formula, space group, case, theory, result
InPd6Sb, "P-6m2, #187", "Pb_In, 1 of 6 replaced", PBEsol, "near-Fermi-level density of states (DOS, window half-width ≈ 0.4 eV) 0.464 states/eV per atom"
Hf2NbSnS8, P2/m, "As substituting for S (next to 1 Hf and 2 Sn), 1 in 16", r2SCAN+D3(BJ), "near-Fermi-level density of states (DOS, window half-width ≈ 0.4 eV) 0.201 states/eV per atom"
Al5RuTaTi, "P4/mmm, #123", -, PBEsol, "near-Fermi-level density of states (DOS, window half-width ≈ 0.4 eV) 0.641 states/eV per atom"
Zr3Ti3Sn2Si, P-62m, "Mn substituting for Zr, 1 in 9", HSE06, "near-Fermi-level density of states (DOS, window half-width ≈ 0.4 eV) 0.328 states/eV per atom; spin polarisation near the Fermi level 1.76 %; net spin magnetisation per cell 3.628 μ_B; highest spin magnetic moment among all atomic sites 4.339 μ_B"
AuTa2, "Fmmm, #69", "Zr_Ta, 8.33% Zr doping", r2SCAN, "near-Fermi-level density of states (DOS, window half-width ≈ 0.4 eV) 0.671 states/eV per atom"
C5Ti4W4, "R3m, #160", -, SCAN+rVV10, "near-Fermi-level density of states (DOS, window half-width ≈ 0.4 eV) 0.438 states/eV per atom"
AsBaGaRh2, "I4mm, #107", "Hg_Ga, 1 of 5 replaced", r2SCAN+SOC, "near-Fermi-level density of states (DOS, window half-width ≈ 0.4 eV) 0.314 states/eV per atom"
ScTe2, "C2/m, #12", "W_Sc, 1 of 10 replaced", HSE06, "near-Fermi-level density of states (DOS, window half-width ≈ 0.4 eV) 0.246 states/eV per atom"
AgCuIn8Ni2, "P422, #89", -, PBEsol, "near-Fermi-level density of states (DOS, window half-width ≈ 0.4 eV) 0.441 states/eV per atom"
Ti2Ta2Co, I4/mmm, "neutral Ta vacancy, 25-atom cell", r2SCAN, "near-Fermi-level density of states (DOS, window half-width ≈ 0.4 eV) 0.954 states/eV per atom; spin polarisation near the Fermi level 9.96 %; net spin magnetisation per cell 2.666 μ_B; highest spin magnetic moment among all atomic sites 1.398 μ_B"
Al5In3N7P, "P3m1, #156", -, HSE06, "near-Fermi-level density of states (DOS, window half-width ≈ 0.4 eV) 0.095 states/eV per atom"
CNi6Zn2, "Fm-3m, #225", -, TPSS, "near-Fermi-level density of states (DOS, window half-width ≈ 0.4 eV) 0.483 states/eV per atom"
Sn3Si4C3, Cm, "neutral C-on-Si antisite (next to 4 Si), 30-atom cell", r2SCAN, "near-Fermi-level density of states (DOS, window half-width ≈ 0.4 eV) 0.210 states/eV per atom"
CuPtSb, "F-43m, #216", "Va_Cu[0], periodic cell with 24 atoms", TM, "near-Fermi-level density of states (DOS, window half-width ≈ 0.4 eV) 0.501 states/eV per atom"
δ′-NTi2, -, "vanadium at the titanium position, 12.5% V doping", BLYP, "near-Fermi-level density of states (DOS, window half-width ≈ 0.4 eV) 0.561 states/eV per atom"
Ti2RhPtCu2Al2, P-4m2, "neutral Cu vacancy (site 1 of 2), 32-atom cell", HSE06, "near-Fermi-level density of states (DOS, window half-width ≈ 0.4 eV) 0.472 states/eV per atom"